Computed values

[r2SCAN+rVV10] tetragonal Cs2AgAsCl6 (P4mm, #99): enthalpy of formation = -1.49 eV per atom
[r2SCAN+rVV10] orthorhombic HgO (Pbcm, #57): enthalpy of formation = -0.37 eV per atom [lab value: HgO (yellow, Pnma): formation enthalpy = -90.21 kJ/mol (298 K)]
[r²SCAN] tetragonal KAgFeSe2 (I-4m2, #119): enthalpy of formation = -0.60 eV per atom
[r²SCAN] trigonal CaNpIr3In (P-3m1, #164): enthalpy of formation = -0.53 eV per atom
[r²SCAN] tetragonal TiFeCo4Si2 (P4/mmm, #123): enthalpy of formation = -0.54 eV per atom
[r²SCAN] cubic MgPdPtCu (F-43m, #216): enthalpy of formation = -0.52 eV per atom
[r²SCAN] orthorhombic Li10Hg2S7 (Fmm2, #42): enthalpy of formation = -1.19 eV per atom
[GGA-PBE] CeTe2 (P4/nmm): enthalpy of formation = -1.23 eV per atom